[PET-MAD-S 1.6 (machine-learned potential)] AuCdSb (space group P213): ΔE_f = 0.00 eV/atom
[rev-vdW-DF2] CaCl₄Sn (space group No. 12): ΔE_f = -1.86 eV/atom
[LAK] tetragonal cesium superoxide, biaxially strained by -1.2% in the (001) plane: average electron speed at the Fermi level = 0.968 10⁵ m/s
[PET-OMat-S (machine-learned potential)] CGe₅Si₅Zr (space group No. 156): ΔE_f = 0.27 eV/atom